DFT results

At the r2SCAN+D3(BJ) level, a two-dimensional (2D) nanosheet of alpha-ZrI2 (N = 4 layers) shows an electron affinity (EA) of 3.78 eV.
According to vdW-DF, Pt2IrB2(001) surface (space group C2/m, monoclinic) (t_film = 10.8 Å) has an average DOS within approximately ±0.2 eV of the Fermi level of 0.363 states/eV per atom.
According to DFT-HSE06, the (100) surface of Ag8As (space group I4/mmm) (4.3 Å film) has a theoretical band gap E_g of 0.00 eV.
According to DFT-HSE06, Sb substituting for Mg in orthorhombic MgSiN2 (space group Pna21) (1 in 8) has a substitution energy of 6.86 eV.
At the DFT-r2SCAN level, ZnCuPt2(11-20) surface (space group R-3m, rhombohedral) (t_film = 4.1 Å) shows an average nearest-neighbor distance ⟨d_NN⟩ of 2.563 Å, a slab thickness between the outermost nuclei of 3.012 Å and a shortest nearest-neighbor distance of 2.449 Å.
At the DFT-PBEsol level, BeSe2 (space group Pa-3) shows a V/N of 16.8 Å^3/atom.
According to MS-B86bl, Ag3KTe2(110) surface (space group C2/m, monoclinic) (t_film = 8.6 Å) (remark: doubtful: it includes the strain energy of another functional's geometry) has a surface energy γ of 0.18 J m⁻².
According to r2SCAN+D3(BJ)-ATM, a neutral vanadium vacancy defect in TaVO4 (space group C2/m, monoclinic) (36-atom host supercell) has a theoretical energy gap between occupied and unoccupied states of 0.448 eV.
According to TASK, a tin atom occupying a phosphorus lattice site (site 1 of 8) in ordered Ga0.625Al0.375P (space group Pm, monoclinic) (substitution level 1/16) (remark: doubtful: the moment doesn't fit the electron count, so bands are partly filled on this k-mesh) has a total spin moment m_s of the cell of 0.578 μB and a largest atomic spin magnetic moment of 0.181 μB.
According to DFT-PBEsol, a gallium atom occupying an aluminum lattice site in AlZnCu2Se4 (space group I-42m, tetragonal) (substitution level 1/4) has a substitution energy of 0.55 eV.
According to DFT-HSE06, Ga2Zr2Hf(100) surface (space group P4/mbm, tetragonal) (t_film = 7.2 Å) (remark: doubtful: it includes the strain energy of another functional's geometry) has a surface energy γ of 2.22 J m⁻².
At the DFT-HSE06 level, ZnIrLa(001) surface (space group Pnma, orthorhombic) (t_film = 12.3 Å) (remark: doubtful: it includes the strain energy of another functional's geometry) shows a surface energy γ of 1.16 J m⁻².
According to SCAN, Zr2SiGeO8 (space group I-4m2, tetragonal) has an excess enthalpy over a mechanical mixture of I41/amd ZrSiO4 and I41/amd ZrGeO4 of 8.248 meV atom⁻¹.
According to DFT (LDA), Na3Li3Zn2NiO6 (space group P31m) has a total magnetic moment per atom of 0.13 μ_B/atom.
At the DFT-HSE06 level, AcKSeTe(11-20) surface (space group R3m, rhombohedral) (t_film = 4.6 Å) shows a surface energy γ of 0.44 J m⁻².
At the r2SCAN+rVV10 level, Cu2SiS3 (space group Cmc21, orthorhombic) shows a theoretical widest gap in the density of states around E_F of 1.605 eV and a theoretical energy gap between occupied and unoccupied states of 1.605 eV. In experiments on Cu2SiS3 (phase not stated), the band gap is 2.56 eV.
At the DFT-r2SCAN level, BiNiBa2O6 (space group Fm-3m, cubic) shows a length of lattice vector a of 8.167 Å.
According to DFT-HSE06, FeLa(11-20) surface (space group R-3m, rhombohedral) (t_film = 3.9 Å) has an average DOS within approximately ±0.2 eV of the Fermi level of 0.502 states/eV per atom and a spin polarization P close to the Fermi level of -18.84 %.
According to DFT-PBEsol, Co2PrB2 (space group I4/mmm, tetragonal) has a V/N of 11.9 Å^3/atom.
At the DFT-r2SCAN level, the neutral indium self-interstitial in In3La9O2 (space group P-3m1, trigonal) (28-atom supercell, referenced to the pure elements) shows an energy of formation of 1.61 eV.
According to DFT (LDA), a neutral Fe-on-Si antisite in Zr3FeAl3Si2 (space group P31m) (27-atom cell, from the pure elements) (remark: doubtful: it includes the strain energy of another functional's geometry) has an energy of formation of 0.90 eV.
According to DFT-r2SCAN, a lead atom occupying a gallium lattice site (10-fold site) in Ga4PdSc (space group P21/m, monoclinic) (substitution level 1/16) has a length of lattice vector a of 4.260 Å, a cell parameter along the b axis of 6.648 Å, a lattice constant c of 7.609 Å, an average bond length at the dopant site (10 nearest neighbors) of 3.101 Å and a relative variation of the volume per atom of 2.998 %.
According to DFT-r2SCAN, Hf substituting for Ir in Nb3Ir (space group Pm-3n) (1 in 8) has a length of lattice vector a of 5.172 Å, an average bond length at the dopant site (12 nearest neighbors) of 2.932 Å and a relative variation of the volume per atom of 1.275 %.
At the DFT (LDA) level, the neutral tin self-interstitial in SnCaO3 (space group P21/c, monoclinic) (40-atom supercell, referenced to the pure elements) (remark: doubtful: it includes the strain energy of another functional's geometry) shows an energy of formation of 4.47 eV.
At the MS-PBEl level, a calcium atom occupying a copper lattice site in stannite SnCdCu2S4 (substitution level 1/8) (remark: doubtful: it includes the strain energy of another functional's geometry) shows a substitution energy of -2.28 eV.
According to DFT-r2SCAN, ordered InSe0.5S0.5(110) surface (space group Pmn21, orthorhombic) (t_film = 7.6 Å) (remark: doubtful: a label or description may not fit the structure that was computed) has a surface energy γ of 0.40 J m⁻².
At the DFT-PBEsol level, a neutral gallium vacancy defect (8-fold site) in Ga3Co4Fe (space group P4/mmm, tetragonal) (32-atom supercell, referenced to the pure elements) shows an energy of formation of 2.30 eV.
At the DFT-HSE06 level, Sn2SSe2Te(110) surface (space group Imm2, orthorhombic) (t_film = 16.3 Å) shows an average DOS within approximately ±0.2 eV of the Fermi level of 0.181 states/eV per atom.
At the B1WC level, a tin atom occupying a germanium lattice site in KGeH3 (space group Pm, monoclinic) (substitution level 1/6) shows a theoretical widest gap in the density of states around E_F of 3.434 eV and a theoretical energy gap between occupied and unoccupied states of 3.434 eV.
According to WC, the (110) surface of Sc2RhZn (space group Fm-3m) (6.9 Å film) has an average DOS within approximately ±0.2 eV of the Fermi level of 0.852 states/eV per atom.
At the DFT-r2SCAN level, GaNiPdTi(110) surface (space group F-43m, cubic) (t_film = 4.2 Å) shows a surface energy γ of 1.61 J m⁻².
According to DFT-PBEsol, Pb substituting for In (site 2 of 3) in MgZr2In5 (space group Pbam) (1 in 20) has an average DOS within approximately ±0.4 eV of the Fermi level of 0.459 states/eV per atom.